DFT results

Task: estimate the r²SCAN result for Mg substituting for Co at the coincidence interface of Si-terminated CoSi2(111) with N-terminated WC-type TaN(0001) (most stable site, one solute atom per 0.86 nm², matched at 7:12 surface cells, rotated by 10.9°, TaN strained by -2.2% and -2.2%) (remark: an idealized interface, with no sites tried inside the TaN; a lower structure may exist; the clean interface may be only metastable).
Answer: shortest Mg-N distance from the solute 2.00 Å, shortest Mg-Si distance from the solute 2.65 Å, Bader charge of the Mg solute 1.67 e and Voronoi volume of the Mg solute 13.5 Å³

Q: What does r2SCAN+rVV10 give for Mg at the coherent interface of Cu(111) with two sheets of h-BN (most stable site, one solute atom per 0.66 nm², matched at 1:1 surface cells, rotated by 0°, BN strained by 0.7% and 0.7%) (remark: an idealized interface, with no sites tried inside the BN)?
A: The shortest Mg-N distance from the solute is 2.53 Å, the shortest Mg-Cu distance from the solute is 2.62 Å, the shortest Mg-B distance from the solute is 3.02 Å, the Bader charge of the Mg solute is 1.57 e and the Voronoi volume of the Mg solute is 15.2 Å³.